crystal & symmetry & case & method & electronic DOS in a window of about ±0.2 eV centered on the Fermi energy [states/eV per atom] \\
\hline
(11$\bar{2}$0)-oriented Y$_{2}$SnN surface & No. 166 & 7.0 Å thick & DFT (PBEsol) & 0.584 \\